DFT results

Compound  Symmetry  Method  Bulk modulus [GPa]
TiAlCu3  R3m  MACE-MPA-0 (machine-learned potential)  122
AgBC$_{4}$N$_{4}$  P$\bar{4}$3m, no. 215  r²SCAN  37
SnC5Si2  I-4  GFN1-xTB (tight binding)  242
Ti$_{3}$Mo  Fm$\bar{3}$m, no. 225  PET-OMat-S (machine-learned potential)  125
ordered Hf$_{0.5}$Ti$_{1.5}$Mn  P4/mmm, no. 123  PET-OMat-S (machine-learned potential)  124
Ti$_{3}$Nb$_{2}$Al$_{2}$C$_{3}$  R3m, no. 160  PET-MAD-S 1.6 (machine-learned potential)  164
CaPd$_{4}$Ga$_{6}$  P$\bar{6}$m2, no. 187  GGA-PBEsol  112
PtSn$_{2}$Nb$_{2}$S$_{10}$  Cm, no. 8  PET-MAD-S 1.6+D3(BJ) (machine-learned potential)  33
Cu$_{3}$AuIn$_{8}$  P422, no. 89  r²SCAN  75
Y$_{2}$Ni$_{2}$Se  R$\bar{3}$m, no. 166  GGA-PBEsol  94
MgYAu$_{2}$  P4/mmm, no. 123  HSE06  81
LaIrPd  Imma  r²SCAN  149
ordered Pt$_{3}$Al$_{0.5}$In$_{0.5}$  Fm$\bar{3}$m, no. 225  GGA-PBEsol  240
GaAl$_{2}$PSb$_{2}$  Cm, no. 8  GGA-PBEsol  62
TiTaNbRh  F-43m  MACE-MPA-0 (machine-learned potential)  244
Fe$_{3}$RuP$_{4}$  C2, no. 5  HSE06  209
Zr$_{2}$NbCN$_{2}$  I4/mmm, no. 139  GGA-PBEsol  279
Na$_{2}$SnI$_{4}$  Cmmm, no. 65  LDA  19
Ta$_{3}$Ti$_{2}$C$_{5}$  R$\bar{3}$m, no. 166  PET-OMat-S (machine-learned potential)  287
ordered Sr$_{0.5}$Ca$_{0.5}$AsP$_{2}$  P1, no. 1  r²SCAN  50
Cs$_{2}$PbSn$_{2}$Te$_{4}$  C2/m, no. 12  SevenNet-l3i5 (machine-learned potential)  16
Ta$_{6}$Mo$_{2}$W$_{3}$Co  Immm, no. 71  r²SCAN  246
ordered Hg$_{0.4}$Zn$_{0.6}$Te  Cm, no. 8  SevenNet-l3i5 (machine-learned potential)  39
Cd$_{3}$SbBr$_{3}$  Pm$\bar{3}$m, no. 221  SevenNet-0 (machine-learned potential)  43
ZrAgZn2  Fm-3m  PET-OMat-S (machine-learned potential)  102
Ta$_{3}$Nb$_{2}$VN$_{3}$  Cm, no. 8  MACE-MPA-0 (machine-learned potential)  274
ordered BeSiP$_{0.5}$As$_{1.5}$  C2, no. 5  SevenNet-l3i5 (machine-learned potential)  89
ordered Zn$_{0.25}$Cd$_{0.25}$Hg$_{0.5}$Te  P$\bar{4}$2m, no. 111  Stillinger-Weber (force field)  45
CsKAgSb  Ama2, no. 40  GGA-PBEsol  17
InSb$_{3}$S$_{6}$  P2$_{1}$/m, no. 11  rVV10  24
Li$_{8}$Ba$_{2}$BiSb$_{3}$  Pm, no. 6  PET-OMAD-S+D3(BJ) (machine-learned potential)  32
La$_{2}$Ir$_{2}$Ni  Immm, no. 71  MACE-MPA-0 (machine-learned potential)  106